amorphous Si3N4 with 4.3×10¹⁴ cm⁻² NH2 and 4.3×10¹⁴ cm⁻² NH, reaction N-H* + HfCp2Cl2 → N-Hf(C5H5)2Cl* + HCl (HfCp2Cl2 = dichlorobis(cyclopentadienyl)hafnium) at a full inhibitor layer of acetic acid (bound by AcOH + NH2* → C2H3O2* + NH3; 4.3 per nm²), less one molecule per cell,, lateral cell area: 1.16 nm² | ωB97M-V//r²SCAN+rVV10 (remark: not checked against measurements; its edge-sharing tetrahedra may be unusually reactive; one patch of a glass that a learned potential made; the slab has a lower form) | TS energy relative to separated reactants 1.84 eV | barrier height measured from the adsorbed state 3.04 eV | ΔE‡ shift of the TS level by the inhibitor (inhibited − uninhibited, best site on each) 1.88 eV | ΔE_rxn (separated reactants → separated products) 0.70 eV